Calculated properties

3C-silicon carbide, substitutional Pt on the C site, neutral charge state by PBEsol (remark: from a small supercell, whose images affect the defect strongly) => Pt self-force constant along the softest principal axis 19.5 eV/Å², on-site IFC of Pt (intermediate axis) 19.5 eV/Å², maximum principal value of the onsite force-constant tensor Φii of the platinum atom 24.8 eV/Å²